First-principles data

tetragonal intermetallic SrAg₅Cd (I4̄m2) | DFT (PBEsol) | bulk modulus B 78 GPa
tetragonal strontium rhodium germanide SrRhGe₃ (I4mm) | hybrid DFT (HSE06) | bulk modulus B 89 GPa
CaSc3 (P-6m2) | PET-OMAD-S (machine-learned potential) | bulk modulus B 39 GPa
monoclinic La₂HfZrN₂O₄ (C2) | DFT (PBEsol) | bulk modulus B 180 GPa
tetragonal In₄PAsSb₂ (P4̄m2) | SevenNet-l3i5 (machine-learned potential) | bulk modulus B 43 GPa
tetragonal intermetallic LaYCdZn (P4mm) | DFT (PBEsol) | bulk modulus B 57 GPa
trigonal cesium lithium rhodium fluoride Cs₂LiRhF₆ (P3̄m1) | optB88-vdW | bulk modulus B 34 GPa
tetragonal HfZrN₂O (I4mm) | BEEF-vdW | bulk modulus B 152 GPa